Calculations on a Si vacancy near the nitrided SiO<sub>2</sub>/4H-SiC interfaces on both polar faces (3.8 Å into the 4H-SiC from interface 2, the C face, (000-1), of 4H-SiC against nitrided SiO2, at a site bonded to 4 C) with DFT-HSE06 (remark: one site in one model; this method missed its lab check) yield a transition level above valence band of 4H-SiC (-1/-2) of 2.43 eV, a transition level below conduction band of 4H-SiC (-1/-2) of 0.71 eV, a transition level above valence band of amorphous SiO2 (-1/-2) of 4.74 eV, a transition level below conduction band of amorphous SiO2 (-1/-2) of 2.73 eV, a transition level above valence band of 4H-SiC (-2/-3) of 2.83 eV and a transition level below conduction band of 4H-SiC (-2/-3) of 0.31 eV.